Computed values

r2SCAN+rVV10 predicts that trichloro(cyclopentadienyl)hafnium adsorbed on a full inhibitor layer of acetylacetone (enol) (bound by Hacac + OH* → C5H7O2* + H2O; 3.3 per nm²), less one molecule per cell, on non-crystalline HfO<sub>2</sub> with 6.7 surface OH groups per square nanometer (A = 1.19 nm² per cell) (remark: one patch of a glass that a learned potential made) has a shortest distance from the molecule's Cl to the surface's H of 2.69 Å, a height of the precursor's Hf above the undisturbed layer's top heavy atom of 1.4 Å and a net Bader charge of the adsorbed molecule of 0.00 e.